First-principles data

compound, case, theory, remark, segregation energy from a substitutional site in bulk CoSi2 (negative if bound) (most stable site) [eV]
substitutional Mn on Co sites at the Σ11 (113)[1-10] symmetric tilt grain boundary of fluorite-type CoSi2, one solute atom per 0.94 nm², PBEsol, not checked against measurements; the solute relaxes over 1 Å off that site, -1.16